{"formula": "CmBN2", "sg": "R-3c", "xc": "HSE06", "calculated least direct gap [eV]": 3.40, "calculated band gap with spin-orbit coupling [eV]": 3.17}
{"formula": "Fe3(SO4)2(OH)5·2H2O", "sg": "No. 1", "xc": "HSE06", "calculated least direct gap [eV]": 3.75}
{"formula": "NpCu2Rb2Te4", "sg": "No. 12", "xc": "HSE06", "calculated least direct gap [eV]": 0.80}
{"formula": "TlSi3BO8", "sg": "No. 2", "xc": "HSE06", "calculated least direct gap [eV]": 5.74, "calculated band gap with spin-orbit coupling [eV]": 5.51, "calculated least direct gap with spin-orbit coupling [eV]": 5.51}
{"formula": "Mn3Rb2S4", "sg": "No. 72", "xc": "HSE06", "calculated least direct gap [eV]": 3.56}
{"formula": "SnC5ONH4SCl", "sg": "P-1", "xc": "HSE06", "calculated least direct gap [eV]": 3.42, "calculated band gap with spin-orbit coupling [eV]": 3.33, "calculated least direct gap with spin-orbit coupling [eV]": 3.42}
{"formula": "CoYB5O10", "sg": "No. 14", "xc": "HSE06", "calculated least direct gap [eV]": 5.05}
{"formula": "SnCaS3", "sg": "No. 62", "xc": "HSE06", "calculated least direct gap [eV]": 1.96, "calculated band gap with spin-orbit coupling [eV]": 1.61, "calculated least direct gap with spin-orbit coupling [eV]": 1.94, "experiment": "SnCaS3 (orthorhombic, Pnma): band gap 1.72 eV (film)"}
{"formula": "RhAg2TlBr6", "sg": "No. 148", "xc": "HSE06", "calculated least direct gap [eV]": 2.45, "calculated band gap with spin-orbit coupling [eV]": 2.18, "calculated least direct gap with spin-orbit coupling [eV]": 2.39}
{"formula": "Tl3BiSc2Se6", "sg": "C2/m", "xc": "HSE06", "calculated least direct gap [eV]": 1.79, "calculated band gap with spin-orbit coupling [eV]": 0.50, "calculated least direct gap with spin-orbit coupling [eV]": 1.26}
{"formula": "MgBaSe2", "sg": "No. 63", "xc": "HSE06", "calculated least direct gap [eV]": 2.97, "calculated band gap with spin-orbit coupling [eV]": 2.72}
{"formula": "SnZrCl6", "sg": "No. 163", "xc": "HSE06", "calculated least direct gap [eV]": 3.60, "calculated band gap with spin-orbit coupling [eV]": 3.54, "calculated least direct gap with spin-orbit coupling [eV]": 3.57}
{"formula": "K2GeSi3O9", "sg": "No. 176", "xc": "HSE06", "calculated least direct gap [eV]": 6.64, "calculated band gap with spin-orbit coupling [eV]": 6.30}
{"formula": "C5H18CeClO10", "sg": "No. 2", "xc": "HSE06", "calculated least direct gap [eV]": 4.47}
{"formula": "HfBa2Se2S2", "sg": "No. 139", "xc": "HSE06", "calculated least direct gap [eV]": 1.40, "calculated band gap with spin-orbit coupling [eV]": 1.27, "calculated least direct gap with spin-orbit coupling [eV]": 1.27}
{"formula": "C8H14CdCl2N6O2", "sg": "No. 2", "xc": "HSE06", "calculated least direct gap [eV]": 5.39, "calculated band gap with spin-orbit coupling [eV]": 5.36}